Computed values

At the PBEsol ΔSCF on r²SCAN+rVV10 geometries level, a surface Hf atom (bonded to 6 O, and to O of the adsorbate; 1.8 Å below the adsorbate-free surface's top heavy atom) beside intact adsorbed acetic acid on (-111)-oriented monoclinic HfO2 after surface hydroxylation (2.3 × 10¹⁴ terminal and 2.3 × 10¹⁴ bridging OH groups/cm²) (coverage 0.76 per nm²) (remark: its lab check passed, but had no case like this; its calibration, in a metal, may not carry over; at best metastable, as a reacted form is lower; less sure for a transition metal in a compound) shows a core-level Hf 4f7/2 binding energy (from the vacuum level of the adsorbate-free surface, calibrated to one measured line) of 21.16 eV.